When AgC$_{5}$O$_{3}$NH$_{4}$S (space group C2, #5) is calculated with HSE06, the theoretical energy gap is 3.73 eV.
When Na$_{3}$Ca$_{2}$SbS$_{6}$ (space group C2/m, #12) is calculated with r²SCAN, the theoretical energy gap is 1.31 eV.
When CuRuBr$_{6}$ (space group C2/m, #12) is calculated with HSE06, the theoretical energy gap is 1.44 eV.
We ran GW (G₀W₀@r2SCAN) on FeSbS (space group P21/c) and found that its theoretical energy gap is 0.92 eV.
We ran GW (G₀W₀@r2SCAN) on TeSe (space group P1, #1) and found that its theoretical energy gap is 0.97 eV. In experiments on Se0.5Te0.5 (alloy, P3121), the optical gap is 0.75 eV (approximate, nominal composition, optical absorption).
We ran r2SCAN+U+rVV10 on C$_{20}$H$_{28}$MnNa$_{2}$O$_{26}$ (space group C2/m, #12) and found that its theoretical energy gap is 1.48 eV.
When Cu12Sb3AsS16 (space group Amm2) is calculated with HSE06, the theoretical energy gap is 0.48 eV.
When C14H14ClNO4 (space group P-1) is calculated with HSE06, the theoretical energy gap is 2.69 eV.
We ran r²SCAN on SrPt$_{2}$S$_{3}$ (space group P4$_{1}$2$_{1}$2, #92) and found that its theoretical energy gap is 1.51 eV.
When TaMo$_{2}$O$_{6}$ (space group P4$_{2}$nm, #102) is calculated with HSE06, the theoretical energy gap is 1.14 eV.
We ran HSE06 on Pb2AsAt (space group R-3m) and found that its theoretical energy gap is 0.00 eV.
When CsBiMgBr6 (space group P312) is calculated with HSE06, the theoretical energy gap is 4.39 eV.